Computed values

Formula	Symmetry	Method	m<sub>e</sub>* [m0]
Bi<sub>3</sub>TiNbO<sub>9</sub>	I4mm	r²SCAN	0.47
C<sub>14</sub>H<sub>14</sub>FNO<sub>2</sub>	P-1	r2SCAN+rVV10	6.10
NaAlTi<sub>3</sub>O<sub>8</sub>	Cm	r²SCAN	3.70
Cs<sub>2</sub>NaErCl<sub>6</sub>	Fm-3m	r2SCAN+rVV10	1.50